Calculated properties

Task: estimate the r2SCAN+U result for a (001)-oriented surface of K2MnF4 (potassium tetrafluoromanganate(II)) [I4/mmm] (outermost layer F, subsurface K).
Answer: filled surface-state position with respect to the VB maximum 0.15 eV and mean tensile surface stress (τ_11 + τ_22)/2 0.4 N/m

Task: estimate the r2SCAN result for a (20-1)-oriented surface of theta-aluminium oxide [C2/m] (outermost layer Al, subsurface O).
Answer: filled surface-state position with respect to the VB maximum 0.40 eV and mean tensile surface stress (τ_11 + τ_22)/2 -3.0 N/m

Q: What does r2SCAN+U give for a (001)-oriented surface of Hf1 O4 V1 [C2/m] (outermost layer O, subsurface O and HfV)?
A: The filled surface-state position with respect to the VB maximum is 0.73 eV, the lowest empty surface level below the bottom of the conduction band is 0.16 eV and the mean tensile surface stress (τ_11 + τ_22)/2 is 4.4 N/m.

Task: estimate the r2SCAN result for a (120)-oriented surface of In1 N4 P1 Zn2 [Pmn2_1] (outermost layer Zn, subsurface N, In (out of InN), N (out of InN) and ZnPN2).
Answer: filled surface-state position with respect to the VB maximum 0.12 eV and mean tensile surface stress (τ_11 + τ_22)/2 -0.2 N/m